Computed values

[PBEsol] a-SiO₂ surface at a coverage of 4.1 OH/nm², band of the twist of SiH2 bonded to I and O (one mode per cell) at the reacting site after the step O-H* + SiH2I2 → O-SiH2I* + HI, 1.5 nm² cell (remark: such values missed their lab check in r2SCAN+rVV10; one small patch, and a learned potential made the glass; the product may have lower forms): harmonic frequency = 700 cm⁻¹